| Crystal | Space group | Method | States at the Fermi level [per eV per atom] |
|---|---|---|---|
| Y7Zn | P4/mmm | r2SCAN meta-GGA | 0.94 |
| Ta6NbGa | Pm-3 | r2SCAN meta-GGA | 0.66 |
| BaCa2Cu2Ge2 | R-3m | r2SCAN meta-GGA | 0.23 |
| ScZn2Al | Amm2 | r2SCAN meta-GGA | 0.50 |